With r2SCAN, we obtain for a neutral O vacancy (next to 1 Fe and 1 Ta) in Ba2FeTaO6 in P4/mmm (30-atom cell, from the pure elements) (remark: not the ground state; doubtful: the run may have ended in a false, metastable or unconverged electronic or spin state) a defect formation energy of 4.95 eV.
Calculations on the (112̄0) surface of FrCrSe₂ in R3̄m (5.8 Å thick film) with r2SCAN yield a largest spin moment on one atom of 3.255 μB.
With r2SCAN, we obtain for a neutral cesium monovacancy in CsPS₃ in Immm (40-atom host supercell, chemical potentials taken from the elemental phases) a defect formation energy of 4.61 eV.
Calculations on a copper substitutional on palladium (5-fold site) in La₂Pd₃InSi₄ in P4̄m2 (1 out of 12) with r2SCAN yield a lattice constant a of 4.282 Å, a lattice constant c of 10.41 Å, a mean distance from the doped site to its 5 nearest neighbours of 2.411 Å and a change in volume per atom of -0.437 %.
With PBEsol, we obtain for a vanadium substitutional on chromium in CrNi₇ in P4/mmm (1 out of 4) (remark: doubtful) a lattice constant a of 4.917 Å, a lattice constant c of 3.457 Å, a mean distance from the doped site to its 12 nearest neighbours of 2.453 Å and a change in volume per atom of 0.431 %.
Calculations on Mg₆SiCTe₂ in Fm3̄m with LDA yield an energy of formation of -0.28 eV/atom.
With r2SCAN, we obtain for neutral helium at an interstitial site in Zr₆AuGa in Pm3̄ (supercell of 32 atoms) a largest shift of a host atom of 0.159 Å.
With r2SCAN, we obtain for ScIn2GaAl3N7 in Cm a mean distance from Ga to its 4 nearest neighbours of 1.971 Å and a mean distance from In to its 4 nearest neighbours of 2.146 Å.
With TM, we obtain for an osmium substitutional on iron in iron disilicide (FeSi₂) in P4/mmm (1 out of 8) a substitution energy of 0.85 eV.
Calculations on the (010) surface of YZr₅N₆ in C2/m (9.7 Å thick film) with r2SCAN yield a surface energy of 2.98 J/m2.
With HISS, we obtain for the (100) surface of Fr₄RbBr₅ in Immm (10.2 Å thick film) a calculated smallest direct gap of 5.040 eV.
With MS-B86bl, we obtain for an arsenic substitutional on tin (next to 6 Nb and 6 Sn) in Nb₃TiC₂Sn₂ in P3m1 (1 out of 8) (remark: doubtful: it includes the strain energy of another functional's geometry) a substitution energy of -0.19 eV.
With HSE06, we obtain for a chlorine substitutional on sulfur in MgZn₃S₄ in I4̄2m (1 out of 16) (remark: doubtful: it includes the strain energy of another functional's geometry) a substitution energy of 2.05 eV.
Calculations on NbMo3As6 in Cm with TM yield a density of states within about 0.4 eV of the Fermi level of 0.435 states/eV per atom.
With PBEsol, we obtain for a neutral indium monovacancy in IrInO₄ in P2/c (supercell of 24 atoms) a density of states within about 0.4 eV of the Fermi level of 0.633 states/eV per atom.
Calculations on a sheet of InGaSTe in R3m (3 layers) with r2SCAN+D3(BJ) yield a hole mass (harmonic mean over directions) of 2.826 m_e.